First-principles data

Crystal  Space group  Case  Functional  Remark  Result  measured
Zn2GaSe3Br  P1  -  the study of doping limits (r2SCAN+rVV10, against HSE06's band edges)  -  p-type dopability limit above the valence band edge 0.82 eV; n-type doping limit below the conduction band minimum 0.99 eV; lower of the n-type and p-type doping limits 0.82 eV  -
Li2BaCaH6 (lithium barium calcium hydride)  R3  -  r2SCAN  -  theoretical smallest direct gap 2.87 eV  -
Ga2PSb at a strain of −2%  -  -  VASP (mBJ)  -  log10 of the direct Auger recombination coefficient for electrons -29.60 cm⁶/s; base-10 logarithm of the direct hole Auger coefficient -29.21 cm⁶/s; intervalley separation from Γ to the lowest X or L valley -0.0142 eV  -
Ca2Mg2CuP3  P63/mmc  -  HSE06  -  theoretical smallest direct gap 2.34 eV  -
L11 PtCu  R-3m  -  r2SCAN  -  formation energy from the elements -0.18 eV/atom  -
tungsten triboride (WB3)  C2/m  -  r2SCAN  -  volumetric mass density 9.88 g/cm3; decomposition energy ΔEd (compound minus competing phases) 139 meV/atom; cohesive energy Ec 6.81 eV/atom; density of states at the Fermi energy 0.12 per eV per atom  -
PbAs2O6  P6_3/mcm  -  r2SCAN  -  average volume per atom 12.7 A^3/atom  -
KAuGe (potassium gold germanide)  P6_3/mmc  -  PBE  -  formation energy from the elements -0.18 eV/atom  -
Na6CdS4  P63mc  -  PBEsol  -  volumetric mass density 2.54 g/cm3  -
BaPb(OH)4  P2  -  HSE06  -  theoretical VBM–CBM gap 4.23 eV  -
hP12-tungsten diboride  P6_3/mmc  -  r2SCAN  -  volumetric mass density 12.45 g/cm3; cohesive energy Ec 7.12 eV/atom; density of states at the Fermi energy 0.25 per eV per atom  WB2 (hexagonal): density 12.75 g/cm³
chalcopyrite CuBTe2  -  -  HSE06  -  theoretical VBM–CBM gap 1.86 eV  -
TlBiCl6  C2/m  (13-1) surface  vdW-DF3-opt2  perhaps lowered by a distortion  E_surf 0.18 J/m²  -
BaGaO(BO3)  C2/c  -  r2SCAN  -  formation energy from the elements -2.68 eV/atom  -
Cs3LuAs2 (cesium lutetium arsenide)  Immm  -  HSE06  -  theoretical smallest direct gap 0.83 eV  -
Mn4Ni5Sb4 (manganese nickel antimonide)  R3m  -  r2SCAN  -  net magnetization 1.28 Bohr magnetons per atom  -
barium disilicide (BaSi2)  Cmmm  (111) face  PBE  perhaps lowered by a distortion  E_surf 0.40 J/m²  -
CsNdTi2O6 (cesium neodymium titanium oxide)  P4/mmm  -  r2SCAN  4f levels left out  theoretical smallest direct gap 2.78 eV  -
MgNiF6 (magnesium nickel fluoride)  R-3  -  r2SCAN  -  self-trapping energy EST of a hole 0.48 eV; depth of the hole polaron level 1.17 eV  -
H|Si4|CH3 at +1% strain with 24.5×10¹² holes per cm²  -  -  r2SCAN  -  ΔEg (Stark) -47 meV  -
Na2Zn(SeO4)2·2H2O  P-1  -  r2SCAN  -  net magnetization 0.00 Bohr magnetons per atom  -
arsenic-doped CdTe (10^19.2 cm⁻³) codoped with chlorine (10^18.8 cm⁻³) and grown at T = 1000 °C with anion share 0.3  -  -  HSE (33% exact exchange) with PBEsol spin-orbit shift  -  acceptor depth 0.0821 eV  -
Rb2ThB6O12  R-3  (10-11) surface  r2SCAN+rVV10  -  E_surf 0.41 J/m²  -
antiperovskite Yb3SnO  Pm-3m  -  the free ion's multiplets  -  free-ion μ_eff of the f ion at 300 K 0.00 μ_B  -
ordered Na0.5Li0.5O  P6_3/mmc  point defect H_i  r2SCAN, against HSE06's band edges  -  EC − ED 3.56 eV; acceptor level of interstitial hydrogen above the valence-band maximum 1.25 eV; deepest defect level measured from the nearest band edge 1.25 eV  -
CeZr2Mo6  P-3m1  (0001) surface  PBE  -  E_surf 1.77 J/m²  -
Y2Ag  Pnma  -  r2SCAN  -  net magnetization 0.00 Bohr magnetons per atom  -
intermetallic Ca2Pt2Cd  Immm  -  r2SCAN  -  average volume per atom 22.2 A^3/atom  -
aluminum arsenate (AlAsO4)  P3_121  -  r2SCAN  -  net magnetization 0.00 Bohr magnetons per atom  -
Cd3(PO4)2  R-3m  -  r2SCAN  -  volumetric mass density 6.07 g/cm3; cohesive energy Ec 4.48 eV/atom  Cd3(PO4)2 (P21/c): density 5.17 g/cm³
Si: silicon with 2 B and 1 Pt added, and 1 Si removed, in charge state −2, structure e901cb  -  -  Ours   (PBEsol)  -  ΔE vs. initial structure -1.45 eV  -
scandium oxysulfide (Sc2O2S)  P6_3/mmc  -  HSE06  -  theoretical smallest direct gap 3.79 eV  -